With rev-vdW-DF2, we obtain for OH/Ir(211) (surface cell area 1.09 nm²) (remark: at best metastable in rev-vdW-DF2) a surface work function at 11.0 adsorbates/nm² of 5.30 eV and an average QTAIM (Bader) charge per adsorbate at 11.0 nm⁻² of -0.41 e.
With rev-vdW-DF2, we obtain for an adlayer of TaCp on N-terminated ε-TaN(10-11) (surface cell area 1.96 nm²) (remark: a forced packing, past saturation) a surface work function at 4.6 adsorbates/nm² of 3.79 eV, an average QTAIM (Bader) charge per adsorbate at 4.6 nm⁻² of 0.39 e, a surface work function at 5.1 adsorbates/nm² of 3.60 eV and an average QTAIM (Bader) charge per adsorbate at 5.1 nm⁻² of 0.37 e.
With PBEsol on rescaled r2SCAN geometries, we obtain for a free-standing 0.62 nm thick (111) film of NiSi2 (Fm-3m) (6 atomic layers, both faces Si-terminated and cut 0.78 Å above the next Ni layer) (remark: this method missed its lab check on elements' work functions) a Φ of 4.56 eV.
Calculations on pseudomorphic Nb on Rh(100) (2 monolayers) with r2SCAN+rVV10 yield an electron work function of 4.83 eV, a shortest adlayer–Rh(substrate) interatomic distance, first adlayer of 2.81 Å, an average Bader charge of the first-layer atoms of 0.59 e, a layer-resolved Hirshfeld spin moment per atom of the top layer, absolute value of 0.00 μB and a top-layer ε_d relative to E_F of 0.95 eV.
Calculations on a suspended (100)-oriented film, 1.07 nm in thickness, of Cu (Fm3̄m) (6 atomic planes, ordered array of 7.8 O adatoms per nm² on the upper surface) with DFT-r2SCAN (remark: this method missed its lab check on elements' work functions) yield a mean work function φ (upper and lower surfaces) of 4.81 eV.
With rev-vdW-DF2//r2SCAN+rVV10, we obtain for O-exchanged, initially bare TiN(100) (5.6 N nm⁻² replaced) (0.71 nm² surface cell) an electron work function of 2.89 eV and a ΔWF vs. unmodified surface of -0.30 eV.
Calculations on one Ru atom on substrate-free graphene with a V_6 hole (one C6 ring removed) and one H attached to each of its 6 rim atoms (relaxed adsorbed position, 72 atoms per periodic cell of the sheet) with r2SCAN+rVV10 yield a work function on the adatom side of the sheet of 3.87 eV.
With r2SCAN+rVV10, we obtain for pseudomorphic Ta on monolayer WS2 (3 monolayers) an electron work function of 4.56 eV, a shortest adlayer–S(substrate) interatomic distance, first adlayer of 2.47 Å, an average Bader charge of the first-layer atoms of 0.59 e, a layer-resolved Hirshfeld spin moment per atom of the top layer, absolute value of 0.53 μB and a top-layer ε_d relative to E_F of 1.21 eV.
Calculations on Br-covered Al(110) at a coverage of 17.8 Br atoms/nm², starting from the clean surface (0.90 nm² surface cell) with RPBE//r2SCAN+rVV10 (remark: a rebuilt layer, which a real surface needn't reach; r2SCAN+rVV10 missed its lab check on level shifts) yield an electron work function of 5.28 eV and a ΔWF vs. unmodified surface of 1.25 eV.
Calculations on NH₃ adlayer on Al-terminated Al₃Ta(110) (surface cell area 1.4 nm²) with rev-vdW-DF2 yield a surface work function at 0.7 adsorbates/nm² of 3.33 eV, an average QTAIM (Bader) charge per adsorbate at 0.7 nm⁻² of -0.06 e, a surface work function at 2.9 adsorbates/nm² of 2.22 eV, an average QTAIM (Bader) charge per adsorbate at 2.9 nm⁻² of -0.13 e, a surface work function at 4.3 adsorbates/nm² of 2.15 eV and an average QTAIM (Bader) charge per adsorbate at 4.3 nm⁻² of -0.19 e.
Calculations on a free-standing 3.14 nm thick (100) film of IrAl (Pm-3m) (21 atomic layers, both faces Al-terminated) with DFT-r2SCAN (remark: this method missed its lab check on elements' work functions; magnetic here, unlike the bulk, perhaps spuriously) yield a Φ of 4.22 eV.
Calculations on a pseudomorphic Os overlayer on single-layer MoS₂ (film thickness 1 ML) with r2SCAN+rVV10 yield an electron work function of 5.34 eV, a shortest adlayer–S(substrate) interatomic distance, first adlayer of 2.30 Å, an average Bader charge of the first-layer atoms of 0.23 e, a layer-resolved Hirshfeld spin moment per atom of the top layer, absolute value of 1.10 μB and a top-layer ε_d relative to E_F of -1.54 eV.